First-principles data

Crystal; Symmetry; System; Functional; Calculated band gap [eV]
HfV2WO10; P4; at 10 GPa; r2SCANh; 2.1